ordered Hf₀.₅Zr₀.₅Mn₂ [F4̄3m], +0.5% uniaxial deformation along [110] | PBEsol | density ρ 9.862 g/cm^3 | avg. NN distance rNN 2.576 Å | min. Zr–1NN distance 2.856 Å | longest Zr–X distance (X = first-shell neighbor) 2.996 Å | strain averaged over the two transverse directions -0.186 %